Calculated properties

Formula; Case; Functional; Remark; Result
Si–O bond-breaking reaction between H2O and the organosilicate low-k model compound Si(CH₃)₃-OH in the aqueous phase; microsolvated by 3 additional waters, in pure water, direct adduct-free channel; LC-ωPBE-D3(BJ)/SMD//B3LYP-D4; "this method missed its lab check; the change with temperature is unreliable"; "per-bond log10 TST rate (rate in s⁻¹) in water alone at T = 80 °C -11.7; per-bond log10 TST rate (rate in s⁻¹) in water alone at T = 160 °C -8.8"
clean Au(111); ordered monolayer of the sulfonic acid C8H18O3S (R-SO3H → RSO3* + ½ H2, R = octyl), 3.92 molecules/nm², 2 per cell; rev-vdW-DF2; without the herringbone reconstruction; "number of gauche defects in the tails 0 per cell; mean count of surface attachment bonds 2 per molecule; average adsorbate–substrate bond length d(O–Au) 2.30 Å"